The 197Au Mössbauer spectrum of SrAuBi [P63/mmc] was studied in r2SCAN+rVV10, where its quadrupole splitting (Au) equals 3.09 mm/s, its field gradient Vzz (Au) equals 29.2 ×10²¹ V/m² and its field gradient's asymmetry (Au) equals 0.00.
Within DFT-r2SCAN, the 197Au Mössbauer spectrum of Sr2AgAu2 [Immm] is found to have a quadrupole splitting (Au) of 2.62 mm/s, a field gradient Vzz (Au) of 24.3 ×10²¹ V/m² and a field gradient's asymmetry (Au) of 0.35.
The 197Au Mössbauer resonance in Pd2AuGa2 [P4/mbm] was studied in DFT-r2SCAN, where its quadrupole splitting (Au) equals 0.08 mm/s, its field gradient Vzz (Au) equals 0.78 ×10²¹ V/m² and its field gradient's asymmetry (Au) equals 0.00.
Within DFT-r2SCAN, the 193Ir Mössbauer resonance in IrPt2Zn5 [I4/mmm] is found to have a quadrupole splitting (Ir) of -1.60 mm/s, a field gradient Vzz (Ir) of -10.4 ×10²¹ V/m² and a field gradient's asymmetry (Ir) of 0.00.
Within DFT-r2SCAN, the 193Ir Mössbauer resonance in Ti2RuIr [P4/mmm] is found to have a quadrupole splitting (Ir) of -1.67 mm/s, a field gradient Vzz (Ir) of -10.8 ×10²¹ V/m² and a field gradient's asymmetry (Ir) of 0.00.
Within DFT-r2SCAN, the 197Au Mössbauer resonance in AuInS2 [R-3m] is found to have a quadrupole splitting (Au) of -5.29 mm/s, a field gradient Vzz (Au) of -49.9 ×10²¹ V/m² and a field gradient's asymmetry (Au) of 0.00.
The 193Ir Mössbauer resonance in Ni3IrSi2 [Pmc2_1] was studied in DFT-r2SCAN, where its quadrupole splitting (Ir) equals 0.31 mm/s, its field gradient Vzz (Ir) equals 1.74 ×10²¹ V/m² and its field gradient's asymmetry (Ir) equals 0.95.
The 197Au Mössbauer spectrum of BaAuCmSe3 [Cmcm] was studied in r2SCAN+rVV10, where its quadrupole splitting (Au) equals -1.05 mm/s, its field gradient Vzz (Au) equals -8.85 ×10²¹ V/m² and its field gradient's asymmetry (Au) equals 0.86.